DFT results

DFT (r2SCAN) run on Mo (Im3̄m), (100) cleavage through a layer of substitutional Ga on Mo sites, Ga at the cleaved surface after relaxation, Ga areal density 2.52 nm⁻², i.e. 1 per 4 in-plane primitive cells, uncharged cell, interlayer spacing 1.58 Å at the cut (remark: r2SCAN probably overstates the clean faces' magnetism) finished: electron work function (of the face with Ga) = 3.78 eV
r²SCAN+rVV10 run on Al(111) with Mo on 1/4 of the lattice sites of the first layer (remark: the slab's magnetism may be an artefact; the added element's arrangement is assumed) finished: electron work function = 4.25 eV
DFT (r2SCAN) run on WSi2 (I4/mmm), (111) surface, C11b structure, 16.3 Å slab, relaxed in the 1×1 cell, cut between atomic planes 0.37 Å apart, with Si outermost on both sides finished: electron work function = 4.55 eV [experiment: WSi2 (I4/mmm): work function 4.62 eV]
DFT (r2SCAN) run on ZrAl₃ (I4/mmm), (110) surface, D023 structure, 17.0 Å slab, relaxed in the 1×1 cell, a cut that shares one atomic plane's atoms between the two sides, with Al outermost on both sides (remark: r2SCAN probably overstates the clean faces' magnetism) finished: electron work function = 3.99 eV [experiment: ZrAl3 (phase not stated): work function 3.31 eV (1400 K, approximate)]